Simulation summary

Calculations on Tl2MgSe2O6 (space group R-3m) with r2SCAN meta-GGA yield a ΔH_f of -1.32 eV atom⁻¹.
Calculations on Al3AuCa3 (space group C2/m) with r2SCAN meta-GGA yield a ΔH_f of -0.44 eV atom⁻¹.
With r2SCAN meta-GGA, we obtain for Zn3IrSr (space group C2/m) a ΔH_f of -0.35 eV atom⁻¹.
With r2SCAN+rVV10, we obtain for Bi2GaMg (space group P4/mmm) a ΔH_f of 0.07 eV atom⁻¹.
With r2SCAN meta-GGA, we obtain for ZnPd6W (space group P4/mmm) a ΔH_f of -0.22 eV atom⁻¹.
Calculations on PtNi12Fe3 (space group P4/mmm) with r2SCAN meta-GGA yield a ΔH_f of -0.11 eV atom⁻¹.
Calculations on B6C (space group R-3m) with r2SCAN meta-GGA yield a ΔH_f of -0.04 eV atom⁻¹.
Calculations on CrMo4Nb3 (space group P4/mmm) with r2SCAN meta-GGA yield a ΔH_f of -0.01 eV atom⁻¹.
Calculations on GaIn2Pd4Y (space group R-3m) with r2SCAN meta-GGA yield a ΔH_f of -0.69 eV atom⁻¹.
Calculations on Y2TbCs3S6 (space group C2/m) with r2SCAN+rVV10 yield a ΔH_f of -2.18 eV atom⁻¹.
Calculations on ZnAu6Ca (space group P4/mmm) with r2SCAN meta-GGA yield a ΔH_f of -0.34 eV atom⁻¹.
With r2SCAN meta-GGA, we obtain for AlZnTi4N2 (space group P-6m2) a ΔH_f of -1.22 eV atom⁻¹.
Calculations on FeBiBa2O6 (space group Fm-3m) with r2SCAN+U yield a ΔH_f of -2.18 eV atom⁻¹.
With r2SCAN meta-GGA, we obtain for K2BrF8 (space group C2/m) a ΔH_f of -1.66 eV atom⁻¹.
Calculations on Ti3Zr (space group Pmm2) with r2SCAN meta-GGA yield a ΔH_f of 0.07 eV atom⁻¹.
With r2SCAN+U, we obtain for Cu2CoB2O6 (space group P21/c) a ΔH_f of -1.74 eV atom⁻¹.